Simulation summary

## hexagonal Nb₃Te₄ [#176]
r²SCAN results
magnetic moment: 0.0 μB/atom

## Cu₃Au(111) on B₂O₃(01−11)
r²SCAN+rVV10 results
remark: this method failed a lab check: a work of adhesion's change between two substrates
interfacial work of separation: 0.350 J/m^2
work of adhesion (limited to the metal's work of cohesion): 0.354 J/m^2
Young contact angle θY: 141 °

## ML SnS₂/Fe(110) interface
r²SCAN+rVV10 results
remark: the sheet didn't stay whole
work per unit area to rigidly separate the interface: 4.28 J/m^2
interfacial separation d_int: 1.78 Å
work function Φ of the contact: 4.99 eV
vacuum-level shift ΔE_vac upon sheet adsorption: 0.371 eV

## Ag₃Pt gate on amorphous HfO₂
r²SCAN results
remark: a learned potential made the glass
separated-electrode WF: 4.32 eV
unrelaxed Wad: 0.779 J/m^2

## trigonal TiTe₂(0001) on top of rhombohedral GeTe(11-20)
r²SCAN+rVV10 results
d_min (film–substrate): 3.28 Å
interface dipole (ID): 0.292 eV

## cubic Cr(111) on top of hexagonal CdS(0001)B, fit 2
r²SCAN+rVV10 results
remark: this method failed a lab check: work of separation
interfacial work of separation: 2.28 J/m^2

## SrFI/HgI₂ vdW heterojunction
r²SCAN+rVV10 results
adhesion energy: 7.80 meV Å⁻²
interface spacing: 3.79 Å
interfacial dipole shift: -0.0412 eV

## PtSeTe/PtSeS vdW heterojunction
r²SCAN+rVV10 with HSE06 band edges results
barrier height for electrons going from PtSeS to PtSeTe: 0.555 eV